Calculated properties

Q: What does RPBE give for C diffusion along the coincidence interface of W(001) with TiN(001) (8:9 supercell match, relative rotation 45°, with the strain (-0.2% and -0.2%) applied to TiN) (remark: the same calculation in r2SCAN missed its lab check; an idealized interface)?
A: The barrier to interstitial diffusion of C along [010] is 1.81 eV and the barrier to interstitial diffusion of C along [-100] is 1.81 eV.

Task: estimate the HSE06 ΔSCF on r2SCAN geometries result for the (Ca_{Hf} + Si_{Hf}) complex in monoclinic HfO2 (space group P21/c) (charge -2, atom: O with 1 Si at 1.62 Å, 1 Hf at 2.01 Å and 1 Ca at 2.30 Å, 1.6 Å from the defect) (remark: such values missed their lab check).
Answer: O 1s core-level shift relative to the same site in the perfect crystal 0.17 eV and O 1s BE shift referenced to the mean over O sites in the pristine host -0.09 eV

Q: What does r2SCAN ΔSCF on HSE06 geometries give for an O atom (bonded to 2 Si at 1.61 to 1.65 Å with an angle of 135°; 3.4 Å from the defect's centre; 1.4 Å into the amorphous SiO2 from the interface) at a Ge dangling bond (backed by two Si and one Ge) (charge -1; 0.7 Å into the Si0.25Ge0.75 from the interface) in a stack of SiO2 on fully relaxed (001) Si0.25Ge0.75 (remark: atoms' shifts narrowly missed their lab check; one small model of the interface; the alloy is an ordered stand-in)?
A: The O 1s BE shift (reference: mean peak position inside the amorphous SiO2, defect absent) is -1.36 eV.

Task: estimate the all-electron r2SCAN ΔSCF on r2SCAN+rVV10 geometries result for a C atom (bonded to H, 2 C and Co; one of 5 alike) of gaseous dicarbonyl(cyclopentadienyl)cobalt (CoCp(CO)2) (isolated molecule).
Answer: EB(C 1s) − EB(C 1s of C bonded to 4 H in gas-phase CH4) 0.03 eV

Task: estimate the HSE06 hybrid DFT result for Pt_{Zr} in monoclinic ZrO2 (charge +1, spin 1/2, about C1 symmetry, nucleus: O with 1 Pt at 2.00 Å and 3 Zr at 2.18 to 2.34 Å, 3.93 Å from the atom with the most spin).
Answer: principal component of A(¹⁷O) with the smallest absolute value 4.50 MHz, principal component of A(¹⁷O) with the second-largest magnitude -8.14 MHz, principal component of A(¹⁷O) with the largest absolute value 8.66 MHz and core-polarization contribution to the ¹⁷O isotropic hyperfine coupling constant 1.97 MHz

Task: estimate the r2SCAN+rVV10 result for layered hexagonal AlN co-doped with 4.17 cat% B and 4.17 cat% Y, held flat (0 GPa, Al44B2Y2N48 quasirandom supercell, single configuration).
Answer: effective CN of Al 4.4, mean interatomic distance from Al to its bonded neighbors 1.939 Å, effective CN of B 3.0, mean interatomic distance from B to its bonded neighbors 1.594 Å, effective CN of Y 4.8 and mean interatomic distance from Y to its bonded neighbors 2.172 Å

Task: estimate the r2SCAN meta-GGA result for a Zn atom (bonded to 3 O; 3.53 Å from the defect) at an O vacancy holding one H (charge +1; as H on metal; the missing O was bonded to 1 Ga and 3 Zn; nearest metals Ga at 1.8 Å, Zn at 2.0 Å, Zn at 2.5 Å, Zn at 2.7 Å and Ga at 3.2 Å) in a-GaZnO (Ga:Zn = 1:5) (remark: not checked against measurements; a learned potential made the glass; without the cell's charged background, about 0.2 eV higher per unit of positive charge; with the core hole its sign may differ).
Answer: Zn 1s XPS binding energy shift (initial-state approximation) referenced to the mean of all Zn sites in the defect-free film 0.72 eV and change in the atom's initial-state Zn 1s binding energy on introducing the defect 0.07 eV

Q: What does LDA on r2SCAN+rVV10 geometries give for a shorted capacitor of polar (Pca21) Hf0.5Zr0.5O2 (111) between Ir(111) electrodes (6 cation planes thick, ordered alloy, fcc Ir strained to fit the film, abrupt single-domain model, polarization counted from cubic fluorite, with 1 O added for each outermost cation at its top interface, at the bottom electrode) (remark: the same calculation in r2SCAN+rVV10 missed its lab check; includes any change in the interface's bonding)?
A: The ΔφBn on switching P from pointing toward the electrode to pointing away from it is -0.11 eV.

Task: estimate the r2SCAN molecular dynamics result for a knocked-on sulfur atom in WS2 (2H, bonded to 3 W, 150 atoms at 0 K, r2SCAN+rVV10 lattice, kick [-0.11 -0.89 1 -0.55], 104° off bond, 1.1 Å impact parameter with the S atom 4.7 Å ahead, one run after a 15.7 eV kick).
Answer: distance of the primary knock-on atom (PKA) from its initial position at 442.03 fs 5.35 Å

Task: estimate the r2SCAN meta-GGA result for a Ga atom (bonded to 5 O; 3.48 Å from the defect) at interstitial H (charge -1; as H on metal; nearest metals Ga at 1.6 Å, Zn at 2.2 Å, Ga at 2.5 Å, Zn at 2.9 Å and Zn at 3.0 Å) in amorphous Ga-Zn oxide (Ga:Zn = 1:1) (remark: not checked against measurements; a learned potential made the glass; usually not the lowest form at this charge; without the cell's charged background, about 0.2 eV higher per unit of positive charge; with the core hole its sign may differ).
Answer: Ga 1s XPS binding energy shift (initial-state approximation) referenced to the mean of all Ga sites in the defect-free film 0.17 eV and change in the atom's initial-state Ga 1s binding energy on introducing the defect 0.09 eV

Q: What does r2SCAN on HSE06 geometries give for C on Ge's site next to S on Ge's site in diamond-cubic Ge (space group Fd-3m) (at the measured lattice, charge +1, spin 1/2, about C3v symmetry, nucleus: Ge with 4 Ge at 2.44 to 2.45 Å, 6.37 Å from the atom with the most spin, mean of 3 alike) (remark: the isotropic part lacks core polarization)?
A: The isotropic hyperfine coupling A_iso of the ⁷³Ge nucleus is -1.78 MHz and the uniaxial part (A∥ − A_iso)/2 of the Ge-73 hyperfine tensor is -0.38 MHz.

Q: What does r2SCAN meta-GGA give for a Ga atom (bonded to 5 O at 1.82 to 2.08 Å) in amorphous In-Ga-Zn oxide (In:Ga:Zn = 2:3:1) (defect-free, quenched sample 5) (remark: such values missed their lab check; a learned potential made the glass)?
A: The ⁷¹Ga NMR quadrupolar coupling parameter C_Q is 18.4 MHz and the electric-field-gradient (EFG) asymmetry η is 0.80.

Q: What does PBE0-D3(BJ)//ωB97X-D3(BJ) give for the gas-phase ion-pair formation e⁻ + SeCl(OSiMe3) → Se(OSiMe3)⁺ + Cl⁻ + e⁻ (remark: not checked against measurements)?
A: The reaction threshold energy from thermochemistry at 0 K is 7.12 eV.

Task: estimate the r2SCAN+rVV10 result for the reaction OH(surface) + HF(g) → F(surface) + H2O(g) on SrO-terminated, hydroxylated and reconstructed tetragonal SrTiO3(001) surface with two-Sr-bridging OH and lattice OH, after exchanging 3.3 OH per nm² for F (in-plane supercell area: 1.21 nm2) (remark: not checked against measurements).
Answer: coverage-averaged reaction energy, 0 → this coverage -0.78 eV and average ΔE of reaction over the coverage range from 1.7 per nm² to the present coverage -0.77 eV

Q: What does optB88-vdW on rev-vdW-DF2 geometries give for an ordered monolayer of the amine C18H39N (R-NH2 → RNH2*, R = octadecyl) on clean gold (111) surface (5.49 molecules/nm², 2 per cell) (remark: not checked against measurements; noisy by about 0.05 eV; without the herringbone reconstruction)?
A: The bare-substrate work function is 5.49 eV.

Q: What does rev-vdW-DF2 give for SiH3SiH2 adsorbed on Si-terminated IrSi(011) (axes b < a < c) precovered with 2.5 CH2CHCH2 per nm² (periodic surface cell of 1.57 square nanometres)?
A: The q_Bader(ads) is 0.46 e, the adsorption-induced work function change is 0.06 eV and the highest unscaled harmonic adsorbate frequency ω_max is 2150 cm⁻¹.